## the reaction SiH3OC(CF3)(CHC(CF3)(O))* → SiH2OC(CF3)(CHC(CF3)(O))* + H* on Ir(111)
harmonic transition-state theory on RPBE//rev-vdW-DF2 results
remark: a pose with a barely broken bond is lower; the path may rise further; it probably has a faster way to split; only an estimate, as no saddle converged
log10 of the reverse reaction rate per site in s⁻¹ at unit coverages and 300 °C: 2.3

## AlFI3* → AlFI2* + I* on Al/Ir-terminated IrAl(110)
harmonic transition-state theory on RPBE//rev-vdW-DF2 results
remark: the saddle has no imaginary mode on a rigid slab; the barrier may be too low, as DFT didn't follow the whole path
log10 of the reverse reaction rate per site in s⁻¹ at unit coverages and 300 °C: 6.7

## fragmentation of the cyclic adsorbate CH(SiCl)CHCHCHCH into Cp and SiCl adspecies on the silicon-terminated (112) facet of tetragonal MoSi2
harmonic transition-state theory on optB88-vdW//rev-vdW-DF2 results
remark: the same calculation in rev-vdW-DF2 missed its lab check on barriers; the surface itself rearranges; a lower minimum than the products' lies just after the saddle
log10 of the reverse reaction rate per site in s⁻¹ at unit coverages and 300 °C: 9.5

## reaction HI* → H* + I* on Sc/Si-terminated ScSi(010) (axes c < a < b)
harmonic transition-state theory on rev-vdW-DF2 results
remark: this method missed its lab check on barriers; the program warned about an electronic state; the saddle is mainly another motion than the bond's breaking
log10 of the reverse reaction rate per site in s⁻¹ at unit coverages and 300 °C: -8.6

## the reaction Ru(CH2CHCHCH2)(PhEt)* → Ru(cyclo[C(CHCH3)CHCHCHCHCH])(CH2CHCHCH2)* + H* on Ru(10-11), PhEt: ethylbenzene
harmonic transition-state theory on rev-vdW-DF2 results
remark: this method missed its lab check on barriers; a bond is so stretched that an adsorbate may be little more than its pieces; the barrier may be far too high, as the path may not begin at the reactant's lowest pose
log10 of the reverse reaction rate per site in s⁻¹ at unit coverages and 300 °C: 1.1

## the reaction CH3NH2* → CH2NH2* + H* on Si-terminated NbSi2(10-12)
harmonic transition-state theory on RPBE//rev-vdW-DF2 results
log10 of the reverse reaction rate per site in s⁻¹ at unit coverages and 300 °C: -0.9
log10 of the reaction probability per incident gas molecule at 300 °C: -14.2

## MoF6(ads) → MoF5(ads) + F(ads) on the Mo(321) surface
harmonic transition-state theory on r2SCAN+rVV10//rev-vdW-DF2 results
remark: the same calculation in rev-vdW-DF2 missed its lab check on barriers; it probably has a faster way to split; no saddle, as the path falls straight to the products; a reactant or product has no intact minimum; further bonds break past the saddle
log10 of the reverse reaction rate per site in s⁻¹ at unit coverages and 300 °C: -10.0

## NiF2(ads) → NiF(ads) + F(ads) on Ni-terminated δ-Ni2Si(100) (axes b < a < c)
harmonic transition-state theory on optB88-vdW//rev-vdW-DF2 results
remark: the same calculation in rev-vdW-DF2 missed its lab check on barriers; no saddle, as the path falls straight to the products
log10 of the reverse reaction rate per site in s⁻¹ at unit coverages and 300 °C: 6.7

## surface reaction Ta(CH3CH(CH2)CH3)F4(ads) + H(ads) → TaF4(ads) + CH3CH(CH3)CH3(ads) on aluminum-terminated Al3Ta(110)
harmonic transition-state theory on RPBE//rev-vdW-DF2 results
log10 of the reverse reaction rate per site in s⁻¹ at unit coverages and 300 °C: 1.2

## elementary step HCO* + * → CH* + O* on tetragonal WSi2(112) with Si termination
harmonic transition-state theory on optB88-vdW//rev-vdW-DF2 results
remark: the same calculation in rev-vdW-DF2 missed its lab check on barriers; the surface itself rearranges
log10 of the reverse reaction rate per site in s⁻¹ at unit coverages and 300 °C: -6.3

## H loss from C2H5* to give C2H4* and H* on the Al-terminated (001) facet of θ-CuAl2 already covered by 10.9 O adatoms per nm², cell cross-section 1.46 nm^2
harmonic transition-state theory on optB88-vdW//rev-vdW-DF2 results
remark: the same calculation in rev-vdW-DF2 missed its lab check on clean surfaces' barriers; the surface itself rearranges; the layer rearranges into a higher form than its reference, and a lower one may exist; the layer has a lower arrangement that the search missed; may include a further rebuilding of the surface
log10 of the reverse reaction rate per site in s⁻¹ at unit coverages and 300 °C: 9.0

## surface reaction Ti(C2H5)(CH3)Cl2_ads → Ti(CH3)Cl2_ads + C2H5_ads on Al3Ti(110), Al termination
harmonic transition-state theory on r2SCAN+rVV10//rev-vdW-DF2 results
remark: the same calculation in rev-vdW-DF2 missed its lab check on barriers; may include the slab's own magnetism
log10 of the reverse reaction rate per site in s⁻¹ at unit coverages and 300 °C: 9.5

## AlClI2* → AlI2* + Cl* on Al/Co-terminated CoAl(110)
harmonic transition-state theory on RPBE//rev-vdW-DF2 results
remark: a bond is so stretched that an adsorbate may be little more than its pieces
log10 of the reverse reaction rate per site in s⁻¹ at unit coverages and 300 °C: 4.6

## SiCl2I2* → SiCl2I* + I* on Co/Si-terminated CoSi(100)
harmonic transition-state theory on RPBE//rev-vdW-DF2 results
log10 of the reverse reaction rate per site in s⁻¹ at unit coverages and 300 °C: -1.5
log10 of the reaction probability per incident gas molecule at 300 °C: -4.4

## H atom transfer from adsorbed CH2NCH to the Si-terminated NiSi2(111) surface, leaving CH2NC*
harmonic transition-state theory on rev-vdW-DF2 results
remark: this method missed its lab check on barriers
log10 of the reverse reaction rate per site in s⁻¹ at unit coverages and 300 °C: 6.3

## AlH3I(ads) → AlH3(ads) + I(ads) on the Cu(111) surface
harmonic transition-state theory on rev-vdW-DF2 results
remark: this method missed its lab check on barriers
log10 of the reverse reaction rate per site in s⁻¹ at unit coverages and 300 °C: 10.6